compound, space group, system, theory, result
rhombohedral NaAg2YCl6, "R3, No. 146", -, HSE06, theoretical E_gap 4.27 eV
monoclinic Au7Ag2In2, "C2/m, No. 12", +0.5% axial strain in the [001] direction, r2SCAN, electronic density of states near the Fermi level (within about 0.4 eV) 0.280 states/eV per atom